First-principles data

bare ruthenium(0001), MoO2Cl2 adsorbed on a full inhibitor layer of 3-hexyne (bound by hexyne → C6H9* + ½ H2; 3.2 per nm²), less one molecule per cell,, in-plane cell area 1.57 nm², pressure of the gas 10 Pa by transition-state theory on optB88-vdW//r²SCAN+rVV10 (remark: not checked against measurements; with estimated vibrations) → base-10 logarithm of the equilibrium fractional coverage of the intact adsorbate at 400 °C, without reactions -8.6
bare Cu(111), dichlorobis(cyclopentadienyl)hafnium adsorbed on a full inhibitor layer of butanethiol (bound by BuSH → C4H9S* + ½ H2; 6.1 per nm²), less one molecule per cell,, 1.48 nm² cell, gas at 10 Pa by transition-state theory on r²SCAN+rVV10 (remark: not checked against measurements; with estimated vibrations) → base-10 logarithm of the equilibrium fractional coverage of the intact adsorbate at 250 °C, without reactions -8.6
methylated amorphous SiO2 (a model of SiOCH), with 2.8 Si-CH3 and 1.4 OH per nm², butyltrihydroxysilane adsorbed, 1.45 nm² cell, gas at 10 Pa by transition-state theory on HSE06-D3(BJ)//r²SCAN+rVV10 (remark: not checked against measurements; one patch of a glass that a learned potential made; the slab may have a lower form) → base-10 logarithm of the equilibrium fractional coverage of the intact adsorbate at 250 °C, without reactions -4.7
bare molybdenum(110), MoO2Cl2 adsorbed on a full inhibitor layer of acetic acid (bound by AcOH → C2H3O* + O* + ½ H2; 3.9 per nm²), less one molecule per cell,, in-plane cell area 1.54 nm², pressure of the gas 10 Pa by transition-state theory on r²SCAN+rVV10 (remark: not checked against measurements; with estimated vibrations) → base-10 logarithm of the equilibrium fractional coverage of the intact adsorbate at 400 °C, without reactions 0.0